Compound  Space group  Method  Cell volume per atom [Å3/atom]
TlCrO2Cl2  #25  rVV10  18.6
Fe2Ga3  P-3m1  DFT-r2SCAN  14.8
SrMgGe  #62  DFT-r2SCAN  25.8
ReTe2  Pa-3  DFT-r2SCAN  23.2